DFT results

We ran HSE06 on a random alloy of BaSi0.75Ge0.25O3 (space group P212121) and found that its computed band gap is 6.01 eV.